[PBEsol+Gutzwiller] CoRhSi (Cmcm), bands: pbesol: mass enhancement by the Gutzwiller approximation = 1.23, electronic heat capacity coefficient γ by the Gutzwiller approximation, per formula unit = 8.0 mJ/(mol K²), root-mean-square local moment along one axis by the Gutzwiller approximation, on the most magnetic site = 1.44 μB
[r2SCAN+Gutzwiller] Ni11Ir (P-3m1): mass enhancement by the Gutzwiller approximation = 1.20